DFT results

* TiF4 adsorbed on Al-terminated γ-TiAl(110) precovered with 8.8 CH3 per nm², 1.37 nm² cell: r2SCAN+rVV10//rev-vdW-DF2 (remark: the same calculation in rev-vdW-DF2 missed its lab check on clean surfaces; the surface itself rearranges; the layer rearranges into a higher form than its reference, and a lower one may exist; the layer has a lower arrangement that the search missed; the search may have missed a lower arrangement of the layer; may include a further rebuilding of the surface; the layer is metastable; the slab's lower magnetic state isn't used) adsorption energy (negative if bound) -2.44 eV, change in adsorption energy from the clean surface (positive if weaker) 0.46 eV
* the reaction COH* → OH* + C* on Al/Cu-terminated θ-CuAl2(101): harmonic transition-state theory on rev-vdW-DF2 (remark: this method missed its lab check on barriers; the surface itself rearranges; a lower minimum than the products' lies just after the saddle) log10 of the backward rate constant in s⁻¹ (300 °C, per site at unit coverages) -2.0
* corundum-type gallium sesquioxide, F_i, charge state -1, free-carrier scattering neglected, defect concentration 1 × 10²⁰ cm⁻³, directionally averaged: r2SCAN + T-matrix and Boltzmann transport (remark: this method missed its lab check on dopants that give free carriers; the defect's scattering is probably a little low) lattice thermal conductivity at 300 K (free paths limited by boundaries to 20 nm) 5.56 W/(m K), lattice thermal conductivity at 300 K (free paths limited by boundaries to 100 nm) 8.56 W/(m K), lattice thermal conductivity at 300 K (free paths limited by boundaries to 1000 nm) 12.7 W/(m K)
* ordered Ga0.875Al0.125As (F-43m, no. 216), Na_i, chemically ordered alloy: HSE06 + a hydrogenic model with r2SCAN's band mass (remark: a lower state may be missing; spin-orbit coupling matters here, and is left out; this method missed its lab check) transition level above valence band (+1/0) 1.48 eV, transition level below conduction band (+1/0) 0.00 eV
* HfO2 (Pca21), Si on Hf's site next to Zr on Hf's site, charge -1, spin 1/2, about C1 symmetry, nucleus: O with 1 Zr at 2.08 Å and 2 Hf at 2.08 to 2.19 Å, 2.56 Å from the atom with the most spin: r2SCAN on HSE06 geometries (remark: the electron may be partly the host's own; in a test radical the isotropic part was over 25% off the all-electron value) isotropic ¹⁷O hyperfine coupling a -27.0 MHz, axial ¹⁷O hyperfine coupling b (A∥ = a + 2b) -3.27 MHz
* amorphous SiO2 surface carrying 4.1 × 10¹⁴ OH/cm², band of the O-H stretch of OH bonded to Si (one mode per cell) at the reacting site after the step O-H* + O-HfI3* → (O)2HfI2* + HI (earlier: HfI4 binds at O-H and loses I as HI), A_cell = 1.5 nm²: GGA-PBEsol (remark: such values missed their lab check in r2SCAN+rVV10; one small patch, and a learned potential made the glass; the product may have lower forms) harmonic wavenumber 3684 cm-1
* bare Al(111) surface, O atom (bonded to N, and to Al of the surface) of intact adsorbed N2O, surface coverage 0.91 nm⁻²: r2SCAN ΔSCF on r2SCAN+rVV10 geometries (remark: its lab check passed, but had no case like this; at best metastable, as a reacted form is lower) core-level O 1s binding energy (from the Fermi level, calibrated to one measured line) 531.09 eV
* Cl-capped Ge(100)-(2×1) dimer surface, one Cl per dimer atom, after F substitution of 4.7 Cl per square nanometre, removal of one surface atom as GeF4(g), A = 1.28 nm² per surface cell: HSE06//r2SCAN+rVV10 (remark: not checked against measurements; an upper bound) removal energy (at the easiest site found, with any ligands taken from the surface) 3.13 eV